Compound & Case & Functional & Remark & Reaction energy (electronic) [eV] & Reaction free energy at 200 °C with each gas at 1 bar [eV] & Reaction free energy at 300 °C with each gas at 1 bar [eV] & Reaction free energy at 400 °C with each gas at 1 bar [eV] \\
\hline
reaction 1/3 Rh(s) + HI(g) → 1/3 RhI3(s) + 1/2 H2(g) & - & r2SCAN+rVV10//rev-vdW-DF2 & not checked against measurements & -0.83 & -0.35 & -0.25 & -0.16 \\
reaction Co(acac)2(g) + 2 SiH3N(CH3)2(g) → CoSi2(s) + 4 C2H2(g) + 2 HCN(g) + 4 CO(g) + 11 H2(g) & acac: acetylacetonate & r2SCAN+rVV10//rev-vdW-DF2 & this method missed its lab check, putting depositions too far uphill & 21.38 & 6.95 & 4.47 & 1.98 \\
the reaction IrH(PF3)4(g) + 9/2 O3(g) → Ir(s) + 4 POF3(g) + 9/2 O2(g) + 1/2 H2O(g) & - & optB88-vdW//rev-vdW-DF2 & this method missed its lab check, putting depositions too far uphill & -16.40 & -18.59 & -19.06 & -19.51 \\
reaction 3 Ir(CH2CHCH2)(CO)3(g) + 10 SiH3Cl(g) → Ir3Si5(s) + 3 CH3CHCH2(g) + 5 SiCl2(g) + 9 CO(g) + 27/2 H2(g) & - & rev-vdW-DF2 & this method missed its lab check, putting depositions too far uphill & 4.91 & -6.66 & -8.86 & -11.06 \\
overall reaction MoCl4(g) + 2 HCOOH(g) → Mo(s) + 2 CO2(g) + 4 HCl(g) & - & rev-vdW-DF2 & this method missed its lab check, putting depositions too far uphill & 0.50 & -1.50 & -1.84 & -2.19 \\
the reaction Rh(EtCp)(cod)(g) + 81/2 O3(g) → Rh(s) + 15 CO2(g) + 81/2 O2(g) + 21/2 H2O(g) & cod: 1,5-cyclooctadiene & r2SCAN+rVV10//rev-vdW-DF2 & this method missed its lab check, putting depositions too far uphill & -155.69 & -172.26 & -175.85 & -179.35 \\
the reaction Ni(Me-amd)2(g) + 3 SiH2Cl2(g) → NiSi(s) + 2 CH3NC(CH3)NCH2(g) + 2 SiHCl3(g) + 3 H2(g) & Me-amd: N,N'-dimethylacetamidinate & r2SCAN+rVV10//rev-vdW-DF2 & this method missed its lab check, putting depositions too far uphill & 0.91 & -1.21 & -1.57 & -1.94 \\
reaction 74/7 Ni2Si(s) + Ni(CO)4(g) → 5/7 Ni31Si12(s) + 2 SiO2(s) + 4 C(s) & - & rev-vdW-DF2 & this method missed its lab check, putting depositions too far uphill & -9.59 & -7.83 & -7.49 & -7.15 \\
overall reaction W(CH3)6(g) + 2 SiH2I2(g) = WSi2(s) + 6 CH3(g) + 4 HI(g) & - & RPBE//rev-vdW-DF2 & this method missed its lab check, putting depositions too far uphill & 7.95 & 2.44 & 1.45 & 0.47 \\
reaction Ru(CH2CHCH2)2(cod)(g) + 9 H2(g) → Ru(s) + 4 C2H4(g) + 6 CH4(g) & cod: 1,5-cyclooctadiene & rev-vdW-DF2 & this method missed its lab check, putting depositions too far uphill & -5.18 & -5.56 & -5.86 & -6.12 \\
reaction 3 Ir(s) + SiH(CH3)3(g) → Ir3Si(s) + 1/2 C(s) + 5/2 CH4(g) & - & RPBE//rev-vdW-DF2 & not checked against measurements & -1.81 & -2.54 & -2.69 & -2.83 \\
reaction Ti(CH3)Cl3(g) + 7/2 SiH3N(CH3)2(g) → TiSi2(s) + 7/2 CH3NCH2(g) + 3/2 SiCl2(g) + 13/2 H2(g) + CH4(g) & - & r2SCAN+rVV10//rev-vdW-DF2 & this method missed its lab check, putting depositions too far uphill & 6.98 & 1.51 & 0.54 & -0.44 \\
reaction RhCp(CO)2(g) + SiHCl3(g) + 3/2 H2(g) → RhSi(s) + CpH(g) + 2 CO(g) + 3 HCl(g) & - & optB88-vdW//rev-vdW-DF2 & this method missed its lab check, putting depositions too far uphill & 2.14 & 0.38 & 0.03 & -0.31 \\
reaction Cu(acac)2(g) + 28/9 Al(CH3)3(g) → CuAl2(s) + 10/9 Al(acac)(CH3)2(g) + 8/9 CH2CCHCCH(g) + 16/9 CO(g) + 4/3 H2(g) + 16/3 CH4(g) & acac: acetylacetonate & r2SCAN+rVV10//rev-vdW-DF2 & this method missed its lab check, putting depositions too far uphill & 0.29 & -3.60 & -4.31 & -5.01 \\
reaction Ni(dmap)2(g) + 2 SiH3CH3(g) → NiSi2(s) + 2 CH3CHCHN(CH3)CH3(g) + 2 CO(g) + 7 H2(g) & dmap: 1-dimethylamino-2-propoxide & rev-vdW-DF2 & this method missed its lab check, putting depositions too far uphill & 3.75 & -2.68 & -3.79 & -4.91 \\
reaction NbBr5(g) + 2 SiCl4(g) + 13/2 H2(g) → NbSi2(s) + 5 HBr(g) + 8 HCl(g) & - & RPBE//rev-vdW-DF2 & this method missed its lab check, putting depositions too far uphill & 7.33 & 4.60 & 4.04 & 3.50 \\
reaction 4 RuCp2(g) + 26 Al(CH3)2Cl(g) → Ru4Al13(s) + 13 Al(CH3)Cl2(g) + 20 C2H2(g) + 39 CH3(g) & - & RPBE//rev-vdW-DF2 & this method missed its lab check, putting depositions too far uphill & 97.65 & 63.67 & 57.64 & 51.62 \\
reaction 10/13 Al3Ta(s) + Ta(CH3)3Cl2(g) → 0.4103 Al4C3(s) + 23/13 TaC(s) + 1/3 [AlCl3]2(g) + 9/2 H2(g) & - & rev-vdW-DF2 & this method missed its lab check, putting depositions too far uphill & -2.24 & -4.82 & -5.19 & -5.57 \\
the reaction Co(iPr-dad)2(g) + SiH4(g) → CoSi(s) + 2 CH3CH(CH3)NCCHNC(CH3)CH3(g) + 4 H2(g) & iPr-dad: 1,4-diisopropyl-1,4-diazabutadiene & RPBE//rev-vdW-DF2 & this method missed its lab check, putting depositions too far uphill & 1.33 & -2.15 & -2.75 & -3.37 \\
reaction 14 CuAl2(s) + Cu(P(CH3)3)(acac)(g) → 2/3 Al2O3(s) + 8/3 Al4C3(s) + 15 CuAl(s) + AlP(s) + 8 H2(g) & acac: acetylacetonate & optB88-vdW//rev-vdW-DF2 & this method missed its lab check, putting depositions too far uphill & -11.58 & -15.81 & -16.31 & -16.83 \\
the reaction RuCp2(g) + Al(C2H5)3(g) → RuAl(s) + 2 CpH(g) + 3 C2H4(g) + 1/2 H2(g) & - & RPBE//rev-vdW-DF2 & this method missed its lab check, putting depositions too far uphill & 1.06 & -1.65 & -2.15 & -2.64 \\
reaction 3 [Al(N(CH3)2)3]2(g) + Ru(CO)5(g) → RuAl6(s) + 9 HN(CH3)2(g) + 9 CH3NCH2(g) + 5 CO(g) & - & RPBE//rev-vdW-DF2 & this method missed its lab check, putting depositions too far uphill & 14.37 & -1.90 & -5.01 & -8.09 \\
the reaction Mo((CH3)3CN)2(N(CH3)2)2(g) + 4 SiH3Cl(g) → MoSi2(s) + (CH3)3CNH2(g) + CH3C(CH2)CH3(g) + 2 CH3NCH2(g) + 2 SiCl2(g) + 5 H2(g) + NH3(g) & - & RPBE//rev-vdW-DF2 & this method missed its lab check, putting depositions too far uphill & 1.82 & -2.99 & -3.92 & -4.86 \\
reaction Rh(acac)(CO)2(g) + AlI3(g) + 1/2 H2(g) → RhAl(s) + CH3CCC(CH3)O(g) + 2 CO(g) + 3/2 I2(g) + H2O(g) & acac: acetylacetonate & r2SCAN+rVV10//rev-vdW-DF2 & this method missed its lab check, putting depositions too far uphill & 4.14 & 1.80 & 1.34 & 0.88 \\